DFT results

gas-phase reaction HF + Si(O)(OSiH3)2 → SiF(OH)(OSiH3)2, second reactant: a molecular model of a silanone, which is an Si=O; surface modeled: silica / ωB97X-D3(BJ) / Hirshfeld charge on the Si at the reaction site in the product 0.62 e
gas-phase reaction CH3CH2OH + cyclo[CH2SiH2CH2SiH2] → CH3CH2OSiH2CH2SiH2CH3, second reactant: a molecular model of a carbosilane ring of two Si; surface modeled: a low-k organosilicate / ωB97X-D3(BJ) / Hirshfeld charge on the Si at the reaction site in the product 0.39 e